First-principles data

CaLiSeF [P4/nmm]
functional: DD-PBE0
computed E_gap: 4.6 eV

TiHf2VO8 [C222]
functional: HSE12
max. atomic spin moment ms: 0.880 μB